## titanium disilicide (Cmcm), brittle cleavage parallel to the (110) crystallographic plane, C49 structure, a < c < b
r2SCAN results
remark: this method missed its lab check; r2SCAN probably overstates the clean faces' magnetism; leaves out plastic flow and lattice trapping
minimum Griffith mode-I fracture toughness over crack-front directions: 1.02 MPa m^0.5
Griffith fracture toughness K_Ic (max. over crack front orientations): 1.07 MPa m^0.5